Computed values

Formula  System  Theory  Remark  Minimum log10 ratio of the uptake rate on Ru(0001) to that on SiO2 at 350 °C  Upper limit of log10 of the uptake rate on Ru(0001) over that on SiO2 at 350 °C
bare Ru(0001) as against amorphous SiO2 with 4.1 × 10¹⁴ OH/cm²  initial uptake of HfI4 after the inhibitor butanal (100 Pa; a full layer wherever it stays), P_prec = 10 Pa  transition-state theory on r²SCAN+rVV10 (no better than guessing on published processes)  this method missed its lab check on sticking probabilities; first steps on ideal surfaces, not a film's selectivity; one patch of a glass that a learned potential made; the limits are for a further step that takes 1 s or no time; the reference surface relaxed to a lower form; the slab has a lower form; this approach missed its lab check on selectivity; uptake on Ru(0001) is rough  -4.4  -3.2